hydroxylated wurtzite ZnO(0001), with 5.6 bridging OH per nm², B atom (in B2H6; bonded to 4 H) of reacted B2H6 (rearranged), coverage 0.92 per nm² / HSE06 ΔSCF on r2SCAN+rVV10 geometries (remark: not checked against measurements; the slab has an unscreened polarization field; other products may be lower) / ΔEB(B 1s) relative to B coordinated by 4 H and one B in B2H6 gas -4.79 eV
B1 magnesia, B atom occupying a Mg lattice site complexed with a B atom occupying a Mg lattice site, charge +2, atom: B with 3 O at 1.38 to 1.41 Å and 3 Mg at 2.40 to 2.43 Å, part of the defect / r2SCAN ΔSCF (remark: such values missed their lab check, which had only other elements) / B 1s BE shift referenced to the boron-on-magnesium defect with charge +1 0.01 eV / B 1s BE shift due to initial-state effects, relative to the B-on-Mg defect at q = +1 -0.05 eV / core-hole screening contribution to the B 1s binding-energy shift with respect to substitutional B_Mg with charge +1 0.06 eV
cubic gallium(III) arsenide, Te atom occupying an As lattice site complexed with a B atom occupying a Ga lattice site, charge +1, atom: B with 3 As at 2.15 Å and 1 Te at 2.39 Å, part of the defect / PBEsol ΔSCF on r2SCAN geometries (remark: such values missed their lab check, which had only other elements; one k-point can split like atoms by about 0.3 eV) / B 1s BE shift referenced to the boron-on-gallium defect with charge 0 0.42 eV